DFT results

Crystal, Space group, Functional, Magnetization M [μ_B/atom]
MgSn(SO4)3, R3c, r²SCANh, 0.00
CaSc2O4, Pnma, HSE06, 0.00
Ba4SrZr5O15, R-3m, r2SCAN, 0.00
HfTeSe, #156, r²SCAN+rVV10, 0.00